Hf3GaC (hafnium gallium carbide) (space group Cmcm) was studied in DFT (PBEsol), where its a-axis lattice constant equals 3.339 Å, its length of lattice vector b equals 11.26 Å and its c-axis lattice parameter equals 8.840 Å.